Calculated properties

1. low-density amorphous InGaZnO4 (5.53 g/cm³), In atom (bonded to 6 O; 3.14 Å from the defect) at interstitial H (charge +1; as a hydroxyl; nearest metals Ga at 2.3 Å, Zn at 2.6 Å, Zn at 2.7 Å, Ga at 2.9 Å and In at 3.1 Å): HSE06 on r²SCAN geometries (remark: such values missed their lab check, which had only other elements; a learned potential made the glass) C_Q(¹¹⁵In) 257 MHz